Computed values

the gas-phase reaction SiCl(CH3)3 + SiH3OH → Si(CH3)3(OSiH3) + HCl, second reactant: a molecular model of a lone silanol, in its smallest model; surface modeled: silica / PW6B95-D3(BJ)//ωB97X-D3(BJ) (remark: not checked against measurements) / ΔH_rxn at 298 K -11.6 kJ mol⁻¹
MoOCl2(ads) on β-Mo2N(001) (Mo/N-term.) / RPBE//rev-vdW-DF2 (remark: the same calculation in rev-vdW-DF2 missed its lab check on binding energies; some starts fell apart, so it may be short-lived) / harmonic-oscillator adsorption free energy at 10 Pa, 200 °C -1.73 eV / harmonic-oscillator adsorption free energy at 10 Pa, 300 °C -1.43 eV / harmonic-oscillator adsorption free energy at 10 Pa, 400 °C -1.13 eV